Computed values

| formula | system | method | remark | result |
|---|---|---|---|---|
| Sr substituting for Pb at the 180° domain wall on (110) in tetragonal PbTiO3 | strained to match SrTiO3 in a and b, defect carrying charge 0 at (0, 0, 0) in units of the non-polar parent's lattice vectors, sheet density of one defect per 91 Å² of wall | HSE06 on r²SCAN+rVV10 geometries | not checked against measurements | trapping energy of the defect at the domain wall, positive if attractive 0.102 eV; absolute energy difference between the two domains 0.000 eV |
| Ce on the Zn site at the 180° domain boundary on the (21-30) plane in wurtzite ZnO | IDB*, kink density 1 per 2.5 cells, wall displacement via kink migration, charge +2, wall coverage one defect per 89 Å² | r²SCAN+rVV10 | not checked against measurements; one structure has almost no gap; uncorrected for its images' field, which can attract the wall | trapping energy of the defect at the domain wall, positive if attractive 0.253 eV; absolute energy difference between the two domains 0.000 eV |
| Y in place of Ga at the 180° domain wall on (11-20) in wurtzite GaN | the armchair inversion boundary, charge 0, one defect per 114 Å² of wall | r²SCAN on r²SCAN+rVV10 geometries | not checked against measurements | trapping energy of the defect at the domain wall, positive if attractive 0.110 eV; absolute energy difference between the two domains 0.000 eV |
| Yb on the Ga site at the 180° domain boundary on the (21-30) plane in wurtzite GaN | IDB*, kink density 1 per 2.5 cells, wall displacement via kink migration, charge 0, wall coverage one defect per 87 Å² | PBEsol on r²SCAN+rVV10 geometries | not checked against measurements | trapping energy of the defect at the domain wall, positive if attractive 0.113 eV; absolute energy difference between the two domains 0.000 eV |
| Mg in place of Hf at the 180° domain wall on (010) in polar orthorhombic (Pca21) HfO2 | with the tetragonal pattern kept and the polar layers in register, charge -2, defect at (0, 0, 0) of the non-polar parent's cell, one defect per 53 Å² of wall | r²SCAN+rVV10 | not checked against measurements; uncorrected for its images' field, which can attract the wall | trapping energy of the defect at the domain wall, positive if attractive 0.044 eV; absolute energy difference between the two domains 0.001 eV |
| Ti on the Al site at the 180° domain boundary on the (10-10) plane in wurtzite AlN | IDB* (zigzag) domain wall, total defect charge q = +1, one per 185 Å² of wall area | r²SCAN on r²SCAN+rVV10 geometries | not checked against measurements; uncorrected for its images' field, which can attract the wall | trapping energy of the defect at the domain wall, positive if attractive 0.061 eV; absolute energy difference between the two domains 0.000 eV |
| Gd-doped 180° (110) domain wall (Gd on the Hf site) in the polar orthorhombic Pca2_1 phase of HfO2 | tetragonal-reversed, polar-in-register wall, charge -1, position (0, 0, 0) of the non-polar parent unit cell, one defect every 73 Å² of wall | PBEsol on r²SCAN+rVV10 geometries | not checked against measurements; uncorrected for its images' field, which can attract the wall | trapping energy of the defect at the domain wall, positive if attractive 0.051 eV; absolute energy difference between the two domains 0.002 eV |
| La_Hf–V_O pair at the 180° (110) DW in polar o-phase Hf0.5Zr0.5O2 (Pca2_1) | opposite tetragonal pattern in the two domains, no polar-layer offset, cation species alternating plane by plane along [001], defect complex of charge +1 at fractional coordinates (0, 0, 0) and (0.25, -0.25, -0.25) of the nonpolar parent phase, 3-fold oxygen site, one complex per 74 Å² of wall | HSE06 on r²SCAN+rVV10 geometries | not checked against measurements; the defect changes its form as the wall passes; a layer can be half reversed, so the wall's places are only nominal; the wall slides freely from some places; the wall is held partway through a step, so it depends on the defects' spacing; uncorrected for its images' field, which can attract the wall | trapping energy of the defect at the domain wall, positive if attractive 0.712 eV |